{"formula": "Cu2 Ti1", "sg": "P6/mmm, #191", "xc": "HSE06", "remark": "doubtful: it includes the strain energy of another functional's geometry", "formation energy [eV/atom]": 0.0}
{"formula": "ScIn3Ga4O12", "sg": "C2/m", "xc": "HSE06", "formation energy [eV/atom]": -2.1}
{"formula": "Pd1 S2 V1", "sg": "P6̄m2, #187", "xc": "PET-OMAD-S (machine-learned potential)", "formation energy [eV/atom]": -0.8}
{"formula": "Ba1 Cr1 Cu1 S3", "sg": "P2₁/m, #11", "xc": "SevenNet-0 (machine-learned potential)", "formation energy [eV/atom]": -1.1}
{"formula": "Mo1 Ti2 Zn2 Zr1", "sg": "Cmmm, #65", "xc": "HSE06", "formation energy [eV/atom]": -0.1}
{"formula": "Cr8 Sn1", "sg": "I4/mmm, #139", "xc": "PBEsol", "formation energy [eV/atom]": 0.1}
{"formula": "Sc2 Ti1 Zn3", "sg": "P4/mmm, #123", "xc": "GAM", "remark": "doubtful: it includes the strain energy of another functional's geometry", "formation energy [eV/atom]": -0.2}
{"formula": "ordered Hf₀.₇₅Ti₀.₂₅Te₂", "sg": "R3̄m, #166", "case": "2D sheet, 1 layer", "xc": "PET-OMat-S (machine-learned potential)", "remark": "doubtful: it includes the strain energy of another functional's geometry", "formation energy [eV/atom]": -0.8}